compound  symmetry  system  functional  remark  result
bare Co(0001) slab  -  surface Co atom (bonded to 9 Co, and to C and W of the adsorbate; level with the adsorbate-free surface's top heavy atom; one of 2 alike) beside reacted W(CO)6 (split into C5O5W (on Co) and CO (on Co)), 1.19 nm⁻² coverage  r2SCAN on r2SCAN+rVV10 geometries  other products may be lower  atoms-in-molecules (AIM) charge on Co in the ground state -0.06 e; Co Bader charge (core-hole state, incl. hole charge) -0.13 e; Co local magnetic moment (spin part, ground state) 1.46 μB; μ_spin(Co) with the core hole 0.29 μB
NbB2  P6/mmm  Co migration by the interstitial mechanism  r2SCAN meta-GGA  -  net Bader charge of the Co atom in the transition state -0.40 e; magnetic moment of Co at the transition state 0.0 μB; defect relaxation volume in the saddle-point configuration 16.4 Å^3; minimum Co-B distance at the transition state 1.92 angstrom; minimum Co-Nb distance at the transition state 2.06 angstrom
bare CoSi2(111), ending in a Si-Co-Si trilayer  -  surface Co atom (bonded to 7 Si, and to Cl of the adsorbate; 0.5 Å below the adsorbate-free surface's top heavy atom; one of 2 alike) beside reacted SiCl4 (split into Cl2Si (on Co) and 2 × Cl (on Co and Si)), coverage 0.91 per nm²  r2SCAN on r2SCAN+rVV10 geometries  other products may be lower  atoms-in-molecules (AIM) charge on Co in the ground state -0.82 e; Co Bader charge (core-hole state, incl. hole charge) -0.56 e